Calculated properties

Crystal & Symmetry & Case & Theory & Lattice strain Δd/d$_0$ of the (001) planes [%] \\
\hline
YCoGa$_5$ & P4/mmm, #123 & (001) biaxial strain, ε = +0.75% & r2SCAN & -0.441 \\
Ag4WO5 & I4/m & -2% biaxial strain in the (001) plane & r2SCAN & 0.975 \\